Simulation summary

- monoclinic InSbO4 (indium antimonate) [P21/c], p-type transport: r2SCAN with spin–orbit coupling Seebeck coefficient S at T = 900 K and doping concentration 1e+18 cm⁻³ 741 μV/K, Seebeck coefficient S at T = 900 K and doping concentration 1e+19 cm⁻³ 543 μV/K, Seebeck coefficient S at T = 900 K and doping concentration 1e+20 cm⁻³ 347 μV/K, Seebeck coefficient S at T = 900 K and doping concentration 1e+21 cm⁻³ 171 μV/K
- hexagonal KSnSb [P63mc], electron carriers: r2SCAN with spin–orbit coupling (remark: The undoped crystal's own electrons and holes change the coefficient by 10 μV/K or more up to 10¹⁸ per cm³ at 600 K and up to 10¹⁹ at 900 K, and the second set's often at heavier doping and lower temperature too. Those values hang on the gap, and on giving electrons and holes the same relaxation time. r2SCAN usually makes a gap too narrow. HSE06 gives these bands a gap of 0.64 eV) Seebeck coefficient S at T = 900 K and doping concentration 1e+18 cm⁻³ -193 μV/K, Seebeck coefficient S at T = 900 K and doping concentration 1e+19 cm⁻³ -389 μV/K, Seebeck coefficient S at T = 900 K and doping concentration 1e+20 cm⁻³ -258 μV/K, Seebeck coefficient S at T = 900 K and doping concentration 1e+21 cm⁻³ -102 μV/K
- monoclinic Li2NbO3 [C2/m], electron carriers: HSE06 with spin–orbit coupling Seebeck coefficient S at T = 900 K and doping concentration 1e+18 cm⁻³ -761 μV/K, Seebeck coefficient S at T = 900 K and doping concentration 1e+19 cm⁻³ -564 μV/K, Seebeck coefficient S at T = 900 K and doping concentration 1e+20 cm⁻³ -366 μV/K, Seebeck coefficient S at T = 900 K and doping concentration 1e+21 cm⁻³ -171 μV/K
- orthorhombic MgCdSe2 [Pmc21], electron carriers: r2SCAN with spin–orbit coupling Seebeck coefficient S at T = 900 K and doping concentration 1e+18 cm⁻³ -418 μV/K, Seebeck coefficient S at T = 900 K and doping concentration 1e+19 cm⁻³ -227 μV/K, Seebeck coefficient S at T = 900 K and doping concentration 1e+20 cm⁻³ -81 μV/K
- orthorhombic Mg4Te3S [Pmm2], electron carriers: HSE06 with spin–orbit coupling Seebeck coefficient S at T = 900 K and doping concentration 1e+18 cm⁻³ -469 μV/K, Seebeck coefficient S at T = 900 K and doping concentration 1e+19 cm⁻³ -275 μV/K, Seebeck coefficient S at T = 900 K and doping concentration 1e+20 cm⁻³ -116 μV/K
- monoclinic InGaAl2O6 [C2/c], p-type transport: HSE06 with spin–orbit coupling Seebeck coefficient S at T = 900 K and doping concentration 1e+18 cm⁻³ 768 μV/K, Seebeck coefficient S at T = 900 K and doping concentration 1e+19 cm⁻³ 570 μV/K, Seebeck coefficient S at T = 900 K and doping concentration 1e+20 cm⁻³ 372 μV/K, Seebeck coefficient S at T = 900 K and doping concentration 1e+21 cm⁻³ 178 μV/K
- orthorhombic AuP [Imma], p-type transport: r2SCAN with spin–orbit coupling (remark: The undoped crystal's own electrons and holes change the coefficient by 10 μV/K or more up to 10¹⁸ per cm³ at 600 K and up to 10¹⁹ at 900 K, and the second set's often at heavier doping and lower temperature too. Those values hang on the gap, and on giving electrons and holes the same relaxation time. r2SCAN usually makes a gap too narrow. HSE06 gives these bands a gap of 1.19 eV) Seebeck coefficient S at T = 900 K and doping concentration 1e+18 cm⁻³ 18 μV/K, Seebeck coefficient S at T = 900 K and doping concentration 1e+19 cm⁻³ 520 μV/K, Seebeck coefficient S at T = 900 K and doping concentration 1e+20 cm⁻³ 365 μV/K, Seebeck coefficient S at T = 900 K and doping concentration 1e+21 cm⁻³ 168 μV/K
- triclinic CaSb2F12 [P-1], p-type transport: HSE06 with spin–orbit coupling (remark: The holes are so heavy that they may hop rather than move in bands, which the calculation assumes) Seebeck coefficient S at T = 900 K and doping concentration 1e+18 cm⁻³ 954 μV/K, Seebeck coefficient S at T = 900 K and doping concentration 1e+19 cm⁻³ 756 μV/K, Seebeck coefficient S at T = 900 K and doping concentration 1e+20 cm⁻³ 558 μV/K, Seebeck coefficient S at T = 900 K and doping concentration 1e+21 cm⁻³ 359 μV/K
- orthorhombic Ag2MgGeS4 [Pmn21], electron carriers: r2SCAN with spin–orbit coupling Seebeck coefficient S at T = 900 K and doping concentration 1e+18 cm⁻³ -467 μV/K, Seebeck coefficient S at T = 900 K and doping concentration 1e+19 cm⁻³ -274 μV/K, Seebeck coefficient S at T = 900 K and doping concentration 1e+20 cm⁻³ -120 μV/K
- wurtz-stannite Ag2CdSiS4, p-type transport: HSE06 with spin–orbit coupling Seebeck coefficient S at T = 900 K and doping concentration 1e+18 cm⁻³ 688 μV/K, Seebeck coefficient S at T = 900 K and doping concentration 1e+19 cm⁻³ 490 μV/K, Seebeck coefficient S at T = 900 K and doping concentration 1e+20 cm⁻³ 296 μV/K, Seebeck coefficient S at T = 900 K and doping concentration 1e+21 cm⁻³ 127 μV/K
- CdZnSe2 [P-4m2], electrons: r2SCAN with spin–orbit coupling Seebeck coefficient S at T = 900 K and doping concentration 1e+18 cm⁻³ -366 μV/K, Seebeck coefficient S at T = 900 K and doping concentration 1e+19 cm⁻³ -182 μV/K, Seebeck coefficient S at T = 900 K and doping concentration 1e+20 cm⁻³ -63 μV/K
- La3Ga2AlO9 [P-3m1], electrons: r2SCAN with spin–orbit coupling Seebeck coefficient S at T = 900 K and doping concentration 1e+18 cm⁻³ -635 μV/K, Seebeck coefficient S at T = 900 K and doping concentration 1e+19 cm⁻³ -437 μV/K, Seebeck coefficient S at T = 900 K and doping concentration 1e+20 cm⁻³ -244 μV/K, Seebeck coefficient S at T = 900 K and doping concentration 1e+21 cm⁻³ -87 μV/K
- Sc2Se2S [C2/m], electrons: r2SCAN with spin–orbit coupling (remark: The undoped crystal's own electrons and holes change the coefficient by 10 μV/K or more up to 10¹⁸ per cm³ at 900 K, and the second set's often at heavier doping and lower temperature too. Those values hang on the gap, and on giving electrons and holes the same relaxation time. r2SCAN usually makes a gap too narrow. HSE06 gives these bands a gap of 1.41 eV) Seebeck coefficient S at T = 900 K and doping concentration 1e+18 cm⁻³ -530 μV/K, Seebeck coefficient S at T = 900 K and doping concentration 1e+19 cm⁻³ -465 μV/K, Seebeck coefficient S at T = 900 K and doping concentration 1e+20 cm⁻³ -272 μV/K, Seebeck coefficient S at T = 900 K and doping concentration 1e+21 cm⁻³ -101 μV/K
- monoclinic Bi(SO4)F [C2/m], p-type transport: r2SCAN with spin–orbit coupling Seebeck coefficient S at T = 900 K and doping concentration 1e+18 cm⁻³ 776 μV/K, Seebeck coefficient S at T = 900 K and doping concentration 1e+19 cm⁻³ 578 μV/K, Seebeck coefficient S at T = 900 K and doping concentration 1e+20 cm⁻³ 379 μV/K, Seebeck coefficient S at T = 900 K and doping concentration 1e+21 cm⁻³ 181 μV/K
- orthorhombic Tl2SnO3 [Pnma], electron carriers: r2SCAN with spin–orbit coupling Seebeck coefficient S at T = 900 K and doping concentration 1e+18 cm⁻³ -629 μV/K, Seebeck coefficient S at T = 900 K and doping concentration 1e+19 cm⁻³ -434 μV/K, Seebeck coefficient S at T = 900 K and doping concentration 1e+20 cm⁻³ -261 μV/K, Seebeck coefficient S at T = 900 K and doping concentration 1e+21 cm⁻³ -108 μV/K
- orthorhombic Lu3BC3 [Cmcm], electron carriers: HSE06 with spin–orbit coupling Seebeck coefficient S at T = 900 K and doping concentration 1e+18 cm⁻³ 2 μV/K, Seebeck coefficient S at T = 900 K and doping concentration 1e+19 cm⁻³ 2 μV/K, Seebeck coefficient S at T = 900 K and doping concentration 1e+20 cm⁻³ -1 μV/K, Seebeck coefficient S at T = 900 K and doping concentration 1e+21 cm⁻³ -30 μV/K